DLPNO-CCSD(T)/CBS//B3LYP-D4 plus ωB97M-V/SMD solvation run on the aqueous cleavage of the Si-Si bond of Si(NH2)3-SiH3 (a cluster model of silicon-rich nitride) by water, 3 further explicit waters, in pure water, an alternative to the lowest path found, associative path (remark: this method missed its lab check) finished: Gibbs energy barrier at 25 °C (largest rise from the reactants or any minimum reached first) = 83.7 kJ/mol
DLPNO-CCSD(T)/CBS//B3LYP-D4 plus ωB97M-V/SMD solvation run on aqueous silicon–hydrogen bond oxidation in the Si(SiH₃)₃–H cluster model of Si with H₂O₂ as the oxidizer, no further explicit waters, etchant at 1 mol/L, one-step oxidation (remark: this method missed its lab check; a closed shell was kept, though an open one is lower; B3LYP-D4 and ωB97M-V disagree, so the saddle may be misplaced) finished: Gibbs energy barrier at 25 °C (largest rise from the reactants or any minimum reached first) = 136.0 kJ/mol, log10 of the Eyring rate per bond in s⁻¹ (25 °C, 1 mol/L of etchant) = -11.0